Simulation summary

MgCaF$_{4}$ (space group P4/mmm)
functional: rSCAN
remark: doubtful: it includes the strain energy of another functional's geometry
ΔH$_{mix}$ relative to CaF$_{2}$ (Fm$\bar{3}$m) and MgF$_{2}$ (Fm$\bar{3}$m): 46.80 meV atom⁻¹

Mg$_{3}$CaF$_{8}$ (space group Pm$\bar{3}$m)
functional: DFT (PBEsol)
remark: doubtful: it includes the strain energy of another functional's geometry
ΔH$_{mix}$ relative to CaF$_{2}$ (Fm$\bar{3}$m) and MgF$_{2}$ (Fm$\bar{3}$m): 33.90 meV atom⁻¹

MgCa$_{3}$F$_{8}$ (space group Pm$\bar{3}$m)
functional: PET-MAD-S 1.6 (machine-learned potential)
remark: doubtful: the cell and its end members may not have kept one structure
ΔH$_{mix}$ relative to CaF$_{2}$ (Fm$\bar{3}$m) and MgF$_{2}$ (Fm$\bar{3}$m): 30.82 meV atom⁻¹